At the transition-state theory on rev-vdW-DF2//r2SCAN+rVV10 level, the reaction [C4H9S]* + AlMe3 → Me* + [C4H9S]AlMe2 (AlMe3 = trimethylaluminium) at a full inhibitor layer of butanethiol (bound by BuSH → C4H9S* + ½ H2; 6.1 per nm²) on clean Cu(111) (at a gas pressure of 10 Pa, in a 1.48 nm² simulation cell) (remark: not checked against measurements; a higher saddle may lie on the way; from a constrained structure, not a true saddle; with estimated vibrations) shows a lg(r_net / s⁻¹) per site, competing pathways excluded, T = 150 °C of -30.9, a lg(r_net / s⁻¹) per site, competing pathways excluded, T = 250 °C of -25.1 and a lg(r_net / s⁻¹) per site, competing pathways excluded, T = 350 °C of -21.1. At the transition-state theory on rev-vdW-DF2//r2SCAN+rVV10 level, the reaction Hf(NMe2)4 → C8H23HfN4* + H* (by C-H scission; Hf(NMe2)4 = tetrakis(dimethylamido)hafnium) at a full inhibitor layer of acetic acid (bound by AcOH → C2H3O2* + H*; 3.2 per nm²), less one molecule per cell, on pristine C54-TiSi₂(001) (at a gas pressure of 10 Pa, in a 1.57 nm² simulation cell) (remark: not checked against measurements; assumes that the H is carried off; the slab has a lower form; with estimated vibrations) shows a lg(r_net / s⁻¹) per site, competing pathways excluded, T = 150 °C of -2.7, a lg(r_net / s⁻¹) per site, competing pathways excluded, T = 250 °C of -3.5 and a lg(r_net / s⁻¹) per site, competing pathways excluded, T = 350 °C of -4.1. At the transition-state theory on HSE06-D3(BJ)//r2SCAN+rVV10 level, the reaction N-H* + MoO2Cl2 → N-MoO2Cl* + HCl at a full inhibitor layer of trichloro(propyl)silane (bound by Si(nPr)Cl3 + H* → SiC3H7Cl2* + HCl; 2.6 per nm²), less one molecule per cell, on a-Si₃N₄ with 4.3 NH₂/nm² and 4.3 NH/nm² (at a gas pressure of 10 Pa, in a 1.16 nm² simulation cell) (remark: not checked against measurements; from a constrained structure, not a true saddle; its edge-sharing tetrahedra may be unusually reactive; one patch of a glass that a learned potential made; the slab has a lower form; with estimated vibrations) shows a lg(r_net / s⁻¹) per site, competing pathways excluded, T = 250 °C of -2.3, a lg(r_net / s⁻¹) per site, competing pathways excluded, T = 400 °C of -1.9 and a lg(r_net / s⁻¹) per site, competing pathways excluded, T = 550 °C of -1.5. At the transition-state theory on optB88-vdW//r2SCAN+rVV10 level, the reaction Mo(C6H6)2 → C12H11Mo* + H* (by C-H scission) at a full inhibitor layer of (dimethylamino)trimethylsilane (bound by SiMe3(NMe2) → SiC5H14N* + ½ H2; 2.0 per nm²) on clean W(110) (at a gas pressure of 10 Pa, in a 1.48 nm² simulation cell) (remark: not checked against measurements; a structure isn't fully relaxed; no path to this product was searched; the inhibitors move aside, over an unknown barrier; with estimated vibrations) shows a lg(r_net / s⁻¹) per site, competing pathways excluded, T = 150 °C of -12.1, a lg(r_net / s⁻¹) per site, competing pathways excluded, T = 250 °C of -9.9 and a lg(r_net / s⁻¹) per site, competing pathways excluded, T = 350 °C of -8.4. According to transition-state theory on optB88-vdW//r2SCAN+rVV10, the reaction HfCl4 → HfCl4* (between the inhibitors) at a full inhibitor layer of trimethoxy(propyl)silane (bound by Si(nPr)(OMe)3 → SiC5H13O2* + CH2O* + ½ H2; 2.0 per nm²) on bare Mo(110) (1.54 nm² cell, gas at 10 Pa) (remark: not checked against measurements; from a constrained structure, not a true saddle; the inhibitors move aside, over an unknown barrier; the top may be a constrained point on the way into the layer; with estimated vibrations) has a lg(r_net / s⁻¹) per site, competing pathways excluded, T = 150 °C of -1.8, a lg(r_net / s⁻¹) per site, competing pathways excluded, T = 250 °C of -1.6 and a lg(r_net / s⁻¹) per site, competing pathways excluded, T = 350 °C of -1.4. At the transition-state theory on r2SCAN+rVV10 level, the reaction Ru(chd)(CO)3 → Ru(chd)(CO)2* + CO* (Ru(chd)(CO)3 = tricarbonyl(1,3-cyclohexadiene)ruthenium) at a full inhibitor layer of acetylacetone (enol) (bound by Hacac → C5H7O2* + ½ H2; 3.4 per nm²) on pristine TiN(100) (at a gas pressure of 10 Pa, in a 1.78 nm² simulation cell) (remark: not checked against measurements; from a constrained structure, not a true saddle; its electronic state is in doubt; the final products' energy is unknown; with estimated vibrations) shows a lg(r_net / s⁻¹) per site, competing pathways excluded, T = 150 °C of -34.3, a lg(r_net / s⁻¹) per site, competing pathways excluded, T = 250 °C of -28.3 and a lg(r_net / s⁻¹) per site, competing pathways excluded, T = 350 °C of -24.2. At the transition-state theory on r2SCAN+rVV10 level, the reaction Ru(tmm)(CO)3 → Ru(tmm)(CO)2* + CO* (Ru(tmm)(CO)3 = tricarbonyl(trimethylenemethane)ruthenium) at a full inhibitor layer of pivalic acid (bound by tBuCOOH → C5H9O2* + ½ H2; 3.8 per nm²), less one molecule per cell, on clean Ru(0001) (at a gas pressure of 10 Pa, in a 1.57 nm² simulation cell) (remark: not checked against measurements; from a constrained structure, not a true saddle; the inhibitors move aside, over an unknown barrier; the rate leaves out the wait in a deeper state, so may be far too fast; the top may be a constrained point on the way into the layer; with estimated vibrations) shows a lg(r_net / s⁻¹) per site, competing pathways excluded, T = 150 °C of -3.1, a lg(r_net / s⁻¹) per site, competing pathways excluded, T = 250 °C of -2.8 and a lg(r_net / s⁻¹) per site, competing pathways excluded, T = 350 °C of -2.6. At the transition-state theory on HSE06-D3(BJ)//r2SCAN+rVV10 level, the reaction O-H* + Mo(PhEt)2 → O-Mo(PhEt)(PhEt·H)* (Mo(PhEt)2 = bis(ethylbenzene)molybdenum) on hydroxylated m-ZrO₂(-111) with 4.5 bridging OH/nm² (at a gas pressure of 10 Pa, in a 1.33 nm² simulation cell) (remark: r2SCAN+rVV10 missed its lab check on sticking probabilities; a lower path may exist; the product can fall back, so it assumes a further step that takes 1 s; with estimated vibrations) shows a lg(r_net / s⁻¹) per site, competing pathways excluded, T = 150 °C of -8.3, a lg(r_net / s⁻¹) per site, competing pathways excluded, T = 250 °C of -8.5, a lg(r_net / s⁻¹) per site, competing pathways excluded, T = 350 °C of -9.5 and a lg(r_net / s⁻¹) per site, competing pathways excluded, T = 450 °C of -10.2. At the transition-state theory on optB88-vdW//r2SCAN+rVV10 level, the reaction PH3 → PH2* + H* (with the H going to the surface's N or O, opening one of the surface's Si-N bonds) on amorphous Si2N2O with 1.7 NH2, 3.4 OH and 3.4 NH per nm² (1.18 nm² cell, gas at 10 Pa) (remark: r2SCAN+rVV10 missed its lab check on sticking probabilities; its edge-sharing tetrahedra may be unusually reactive; one patch of a glass that a learned potential made; the product can fall back, so it assumes a further step that takes 1 s; the slab has a lower form) shows a lg(r_net / s⁻¹) per site, competing pathways excluded, T = 150 °C of -17.9, a lg(r_net / s⁻¹) per site, competing pathways excluded, T = 250 °C of -14.5, a lg(r_net / s⁻¹) per site, competing pathways excluded, T = 350 °C of -13.8 and a lg(r_net / s⁻¹) per site, competing pathways excluded, T = 450 °C of -13.5. At the transition-state theory on r2SCAN+rVV10 level, the reaction O-H* + MoO2Cl2 → O-MoO2Cl* + HCl at a full inhibitor layer of (dimethylamino)trimethylsilane (bound by SiMe3(NMe2) + H* → SiC3H9* + C2H7N; 2.7 per nm²) on amorphous Al₂O₃ with 7.2×10¹⁴ OH/cm² (at a gas pressure of 10 Pa, in a 1.11 nm² simulation cell) (remark: not checked against measurements; one patch of a glass that a learned potential made; the slab has a lower form; with estimated vibrations) shows a lg(r_net / s⁻¹) per site, competing pathways excluded, T = 250 °C of -2.6, a lg(r_net / s⁻¹) per site, competing pathways excluded, T = 400 °C of -2.2 and a lg(r_net / s⁻¹) per site, competing pathways excluded, T = 550 °C of -1.9. At the transition-state theory on r2SCAN+rVV10 level, the reaction SiMe2(tBu)(NMe2) → SiMe2(tBu)* + NMe2* (with further changes of bonds; SiMe2(tBu)(NMe2) = (tert-butyl)(dimethylamino)dimethylsilane) on amorphous HfO₂ with 6.7×10¹⁴ OH/cm² (at a gas pressure of 10 Pa, in a 1.19 nm² simulation cell) (remark: this method missed its lab check on sticking probabilities; a lower path may exist; one patch of a glass that a learned potential made; other bonds change too; with estimated vibrations) shows a lg(r_net / s⁻¹) per site, competing pathways excluded, T = 150 °C of -16.1, a lg(r_net / s⁻¹) per site, competing pathways excluded, T = 250 °C of -13.9, a lg(r_net / s⁻¹) per site, competing pathways excluded, T = 350 °C of -12.3 and a lg(r_net / s⁻¹) per site, competing pathways excluded, T = 450 °C of -11.2. According to transition-state theory on rev-vdW-DF2//r2SCAN+rVV10, the reaction C3H9Si* + H2O → C3H10OSi + H* at a full inhibitor layer of (dimethylamino)trimethylsilane (bound by SiMe3(NMe2) + H* → SiC3H9* + C2H7N; 0.7 per nm²) on amorphous SiO₂ with a methylated surface, used as a model of SiOCH, having 2.8 Si-CH₃ and 1.4 OH per square nanometer (at a gas pressure of 10 Pa, in a 1.45 nm² simulation cell) (remark: r2SCAN+rVV10 missed its lab check on layers' densities and losses; one patch of a glass that a learned potential made; the slab may have a lower form) has a lg(r_net / s⁻¹) per site, competing pathways excluded, T = 150 °C of -13.5, a lg(r_net / s⁻¹) per site, competing pathways excluded, T = 250 °C of -10.9, a lg(r_net / s⁻¹) per site, competing pathways excluded, T = 350 °C of -9.2 and a lg(r_net / s⁻¹) per site, competing pathways excluded, T = 450 °C of -7.9. According to transition-state theory on HSE06-D3(BJ)//r2SCAN+rVV10, the reaction O-H* + MoCl5 → O-MoCl4* + HCl at a full inhibitor layer of 3-hexyne (bound by hexyne + H* → C6H11*; 2.7 per nm²), less one molecule per cell, on amorphous MoO₃ with an OH density of 4.1 nm⁻², as a model of native Mo oxide (at a gas pressure of 10 Pa, in a 1.46 nm² simulation cell) (remark: not checked against measurements; from a constrained structure, not a true saddle; one patch of a glass that a learned potential made; the constraint may raise the top; the products lie above the transition state; with estimated vibrations) has a lg(r_net / s⁻¹) per site, competing pathways excluded, T = 250 °C of -1.9, a lg(r_net / s⁻¹) per site, competing pathways excluded, T = 400 °C of -1.6 and a lg(r_net / s⁻¹) per site, competing pathways excluded, T = 550 °C of -1.3. According to transition-state theory on rev-vdW-DF2//r2SCAN+rVV10, the reaction [C6H6N]* + Ru(EtCp)2 → EtCp* + [C6H6N]Ru(EtCp) (Ru(EtCp)2 = bis(ethylcyclopentadienyl)ruthenium) at a full inhibitor layer of aniline (bound by aniline + OH* → C6H6N* + H2O; 4.2 per nm²) on Cu₂O(100) with 5.6 bridging OH/nm² (model of native copper oxide) (at a gas pressure of 10 Pa, in a 1.43 nm² simulation cell) (remark: not checked against measurements; a surface atom is drawn up, over an unknown barrier; from a constrained structure, not a true saddle; the final products' energy is unknown; with estimated vibrations) has a lg(r_net / s⁻¹) per site, competing pathways excluded, T = 150 °C of -56.6, a lg(r_net / s⁻¹) per site, competing pathways excluded, T = 250 °C of -45.9 and a lg(r_net / s⁻¹) per site, competing pathways excluded, T = 350 °C of -38.5. According to transition-state theory on optB88-vdW//r2SCAN+rVV10, the reaction C4H12NOSi* + H2 → C4H13NOSi + H* at a full inhibitor layer of bis(dimethylamino)dimethylsilane (bound by SiMe2(NMe2)2 + H* → SiC4H12N* + C2H7N; 3.1 per nm²) on amorphous Ta2O5 with 4.7 OH per nm² (1.27 nm² cell, gas at 10 Pa) (remark: r2SCAN+rVV10 missed its lab check on layers' densities and losses; an unconfirmed saddle; one patch of a glass that a learned potential made; the loss may only thin the layer; the slab has a lower form; with estimated vibrations) has a lg(r_net / s⁻¹) per site, competing pathways excluded, T = 150 °C of -20.8, a lg(r_net / s⁻¹) per site, competing pathways excluded, T = 250 °C of -15.1, a lg(r_net / s⁻¹) per site, competing pathways excluded, T = 350 °C of -11.2 and a lg(r_net / s⁻¹) per site, competing pathways excluded, T = 450 °C of -8.7.